Computed values

GGA-PBEsol predicts that MnFeCoPd (space group I4̄m2) (remark: not the ground state) has a magnetic moment of 1.2 μB per atom. GGA-PBEsol gives Cr₄ZrSe₈ (space group P3̄m1) (spin-polarized, FM) a magnetic moment of 0.8 μB per atom. GGA-PBEsol gives hexagonal MnFeGe a magnetic moment of 0.9 μB per atom. HSE predicts that GdSH (space group P4/nmm) (at 2 GPa) has a magnetic moment of 2.3 μB per atom. GGA-PBEsol gives MnIrZn4 (space group C2/m) (+1% uniaxial strain along [100]) a magnetic moment of 0.0 μB per atom. Measurements on unstrained MnB2 (AlB2 type, P6/mmm) find a saturation moment per atom of 0.0633 μB. r²SCAN gives manganese diboride (space group P6/mmm) (uniaxial strain ε = -1.2% along [0001]) a magnetic moment of 0.0 μB per atom. HSE12 predicts that Ca₂OsBiO₆ (space group R3̄) (-2% (0001) biaxial strain) has a magnetic moment of 0.3 μB per atom. r²SCAN predicts that Ti₃VCrN₅ (space group R3m) has a magnetic moment of 0.4 μB per atom.